Computed values

Crystal & Symmetry & Case & Theory & Result \\
\hline
TaCr3Al2C2 & P3m1 & - & AM05 & theoretical band gap 0.00 eV \\
ordered Cd0.5Hg0.5Te & #123 & - & LDA & elastic constant C13 33.24 GPa; elastic constant C33 135.2 GPa; elastic constant C44 16.34 GPa; Poisson's ratio (Hill average) 0.325; longitudinal speed of sound in a polycrystal 3.395 km/s; transverse speed of sound in a polycrystal 1.728 km/s \\
Pd2Cu13 & P-1 & +3% biaxial strain in the (001) plane & PET-OMat-S (machine-learned potential) & energy relative to the unstrained cell 9.650 meV/atom; mean in-plane stress, positive in tension 3.800 GPa \\
V5Se2S2 & #12 & - & PBEsol & density of states within about 0.2 eV of the Fermi level 0.656 states/eV per atom \\